formula; case; functional; remark; stable charge state q at E_F = E_V (GaN) [e]
an N vacancy with added 2 H near the interface of SiO2 on GaN(1-100); 0.5 Å into the GaN from interface 1; HSE06; "one site in one model; shallow levels aren't counted; the passivant doesn't stay bonded at the defect; the defect moves or rebonds away from this site; includes a wider rearrangement of the stack"; 3